{"formula": "orthorhombic Mo2Ir2PtB5", "sg": "Imm2", "xc": "r2SCAN meta-GGA", "main component Vzz of the EFG tensor at Ir [×10²¹ V/m²]": 12.9, "(Vxx − Vyy)/Vzz at the Ir site": 0.78}
{"formula": "tetragonal V2Co2Pt", "sg": "P4/mbm", "xc": "r2SCAN meta-GGA", "main component Vzz of the EFG tensor at Pt [×10²¹ V/m²]": 2.80, "(Vxx − Vyy)/Vzz at the Pt site": 0.00}
{"formula": "orthorhombic CaLaIrGa", "sg": "Amm2", "xc": "r2SCAN meta-GGA", "main component Vzz of the EFG tensor at Ir [×10²¹ V/m²]": -28.4, "(Vxx − Vyy)/Vzz at the Ir site": 0.65, "magnitude of e²qQ/h at the Ir site [MHz]": 560, "highest ν_NQR(Ir) [MHz]": 299}
{"formula": "tetragonal Fe6IrPt", "sg": "P4/mmm", "xc": "r2SCAN meta-GGA", "main component Vzz of the EFG tensor at Ir [×10²¹ V/m²]": 6.13, "(Vxx − Vyy)/Vzz at the Ir site": 0.00, "magnitude of e²qQ/h at the Ir site [MHz]": 121, "highest ν_NQR(Ir) [MHz]": 60.5, "main component Vzz of the EFG tensor at Pt [×10²¹ V/m²]": 11.1, "(Vxx − Vyy)/Vzz at the Pt site": 0.00}
{"formula": "orthorhombic Zr3AuC", "sg": "Cmcm", "xc": "r2SCAN meta-GGA", "main component Vzz of the EFG tensor at Au [×10²¹ V/m²]": 28.0, "(Vxx − Vyy)/Vzz at the Au site": 0.64, "magnitude of e²qQ/h at the Au site [MHz]": 370, "highest ν_NQR(Au) [MHz]": 197, "(Vxx − Vyy)/Vzz at the C site": 0.18}
{"formula": "monoclinic Ba6IrAg2Au", "sg": "P21/c", "xc": "r2SCAN meta-GGA", "main component Vzz of the EFG tensor at Ir [×10²¹ V/m²]": 1.65, "(Vxx − Vyy)/Vzz at the Ir site": 0.80, "magnitude of e²qQ/h at the Ir site [MHz]": 32.6, "highest ν_NQR(Ir) [MHz]": 17.9}
{"formula": "trigonal Y3RuIr2", "sg": "P-3m1", "xc": "r2SCAN meta-GGA", "main component Vzz of the EFG tensor at Ir [×10²¹ V/m²]": 0.04}
{"formula": "tetragonal Ti6IrPd", "sg": "I4/mmm", "xc": "r2SCAN meta-GGA", "main component Vzz of the EFG tensor at Ir [×10²¹ V/m²]": -27.2, "(Vxx − Vyy)/Vzz at the Ir site": 0.00, "magnitude of e²qQ/h at the Ir site [MHz]": 536, "highest ν_NQR(Ir) [MHz]": 268}